{"formula": "near-interface In_P in the Al2O3/In-terminated InP(001) system", "case": "1.1 Å into the InP from interface 2, the lower cation-terminated (001) face of InP against Al2O3, at a site bonded to 4 In", "xc": "HSE06 hybrid DFT", "remark": "one site in one model", "net spin magnetic moment in charge state +3 [μB]": 1, "shortest bond length of the In atom, to O, charge state +3 [Å]": 2.135, "intrinsic atomic orbital charge, In atom, q = +3 [e]": 0.58, "maximum Hirshfeld spin moment on a single atom (In), charge state +3 [μB]": 0.20}
{"formula": "interstitial H close to the a-SiO2/(010)-oriented β-Ga2O3 interface", "case": "depth of 3.4 Å in amorphous SiO2 from interface 1, 1 O neighbor(s) in charge state +1, 1 Si neighbor(s) in charge state -1", "xc": "HSE06 hybrid DFT", "remark": "one site in one model; its depth differs with its charge", "net spin magnetic moment in charge state +1 [μB]": 0.00, "shortest bond length of the H atom, to O, charge state +1 [Å]": 0.969, "intrinsic atomic orbital charge, H atom, q = +1 [e]": 0.44}
{"formula": "an O vacancy with added 2 H near the interface of monoclinic HfO2(001) on amorphous SiO2", "case": "5.9 Å into the monoclinic HfO2 from interface 1", "xc": "HSE06 hybrid DFT", "remark": "one site in one model; its depth differs with its charge", "net spin magnetic moment in charge state -1 [μB]": 1, "maximum Hirshfeld spin moment on a single atom (Hf), charge state -1 [μB]": 0.38}
{"formula": "V_N–H complex near the Al2SiO5/GaN(0001) interface", "case": "Ga-face GaN(0001)/Al2SiO5, interface no. 1, 1.5 Å on the GaN side", "xc": "HSE06 hybrid DFT", "remark": "one site in one model; its depth differs with its charge", "net spin magnetic moment in charge state -2 [μB]": 0.00, "shortest bond length of the H atom, to Ga, charge state -2 [Å]": 1.571, "intrinsic atomic orbital charge, H atom, q = -2 [e]": -0.14}